Simulation summary

When a C atom (in C6H20InN3; bonded to 3 H and N; 1.2 Å above the adsorbate-free surface's top heavy atom) of reacted In(NMe2)3 (turned into C6H20InN3 (with H2 from the slab, on O)) on (101) surface of α-cristobalite SiO2 with a single-silanol density of 4.9 nm⁻² (adsorption density 0.61 nm⁻²) is calculated with HSE06 ΔSCF on r2SCAN+rVV10 geometries (remark: its lab check passed, but had no case like this; other products may be lower), the core-level C 1s binding energy (from the vacuum level of the adsorbate-free surface, calibrated to one measured line) is 291.07 eV. When a C atom (bonded to 3 H and C; 2.4 Å above the adsorbate-free surface's top heavy atom) of intact adsorbed Si(OEt)4 on Ru(0001) with a quarter monolayer of atomic oxygen adsorbed at hcp hollows in a (2×2) arrangement (adsorption density 0.99 nm⁻²) is calculated with RPBE ΔSCF on r2SCAN+rVV10 geometries (remark: its lab check passed, but had no case like this; the hole is probably overscreened in this small cell), the core-level C 1s binding energy (from the Fermi level, calibrated to one measured line) is 284.88 eV. When a C atom (in C5MoO5; bonded to O and Mo; one of 5 alike) of reacted Mo(CO)6 (split into C5MoO5 (on Co and Si) and CO (on Co)) on bare CoSi2(111), ending in a Si-Co-Si trilayer (coverage 0.91 per nm²) is calculated with PBEsol ΔSCF on r2SCAN+rVV10 geometries (remark: its lab check passed, but had no case like this; other products may be lower), the core-level C 1s binding energy (from the Fermi level, calibrated to one measured line) is 286.09 eV. We ran HSE06 ΔSCF on r2SCAN+rVV10 geometries on a C atom (bonded to 3 H and Si; one of 3 alike) of gaseous (dimethylamino)trimethylsilane (SiMe3(NMe2)) (gas phase, single molecule) and found that its core-level C 1s binding energy (from the vacuum level, calibrated to one measured line) is 289.72 eV and its core-level C 1s binding-energy shift (relative to C bonded to 4 H in gaseous CH4) is -1.12 eV. We ran r2SCAN ΔSCF on r2SCAN+rVV10 geometries on a C atom (bonded to 3 H and N; one of 3 alike) of intact adsorbed NMe3 on bare C54-phase TiSi2(001) (adsorption density 0.64 nm⁻²) (remark: its lab check passed, but had no case like this; the thin slab distorts; the surface is metastable, as it has a lower form) and found that its core-level C 1s binding energy (from the Fermi level, calibrated to one measured line) is 286.32 eV. When a C atom (in C4H10Ga; bonded to 3 H and C; one of 2 alike) of reacted GaEt3 (split into C4H10Ga (on O) and C2H5 (on Ga)) on bare a-InGaZnO4 (adsorption density 0.86 nm⁻²) is calculated with PBEsol ΔSCF on r2SCAN+rVV10 geometries (remark: its lab check passed, but had no case like this; one small patch, and a learned potential made the glass; other products may be lower), the core-level C 1s binding energy (from the vacuum level of the adsorbate-free surface, calibrated to one measured line) is 289.85 eV. We ran PBEsol ΔSCF on r2SCAN+rVV10 geometries on a C atom (bonded to 3 C and Ru; one of 2 alike) of intact adsorbed Ru(EtCp)2 on bare Mo(110) (coverage 0.89 per nm²) (remark: its lab check passed, but had no case like this; partly dissociated, with a bond stretched by over 18%) and found that its core-level C 1s binding energy (from the Fermi level, calibrated to one measured line) is 284.58 eV. When a C atom (bonded to 3 H and C) of intact adsorbed Pt(MeCp)Me3 on bare α-Al2O3(0001) (coverage 0.73 per nm²) is calculated with HSE06 ΔSCF on r2SCAN+rVV10 geometries (remark: its lab check passed, but had no case like this), the core-level C 1s binding energy (from the vacuum level of the adsorbate-free surface, calibrated to one measured line) is 290.15 eV. When a C atom (in C3H7Cl2Si; bonded to 3 H and C) of reacted Si(nPr)Cl3 (split into C3H7Cl2Si (on O and Zr) and Cl (on Zr)) on ZrO2(-111) (monoclinic, hydroxylated, bridging OH at 4.5 nm⁻²) (adsorption density 0.75 nm⁻²) is calculated with PBEsol ΔSCF on r2SCAN+rVV10 geometries (remark: its lab check passed, but had no case like this; other products may be lower), the core-level C 1s binding energy (from the vacuum level of the adsorbate-free surface, calibrated to one measured line) is 289.23 eV. When a C atom (bonded to 3 C and Pt) of intact adsorbed Pt(MeCp)Me3 on bare Ir(111) (coverage 0.98 per nm²) is calculated with PBEsol ΔSCF on r2SCAN+rVV10 geometries (remark: its lab check passed, but had no case like this), the core-level C 1s binding energy (from the Fermi level, calibrated to one measured line) is 284.64 eV. We ran PBEsol ΔSCF on r2SCAN+rVV10 geometries on a C atom (bonded to 3 H and N; one of 3 alike) of intact adsorbed NMe3 on bare RuAl(110) (coverage 1.00 per nm²) (remark: its lab check passed, but had no case like this) and found that its core-level C 1s binding energy (from the Fermi level, calibrated to one measured line) is 285.68 eV. We ran PBEsol ΔSCF on r2SCAN+rVV10 geometries on a C atom (bonded to 2 H, C and Ga, and to Hf of the surface) of intact adsorbed GaEt3 on bare monoclinic HfO2(-111) (coverage 0.76 per nm²) (remark: its lab check passed, but had no case like this) and found that its core-level C 1s binding energy (from the vacuum level of the adsorbate-free surface, calibrated to one measured line) is 288.86 eV.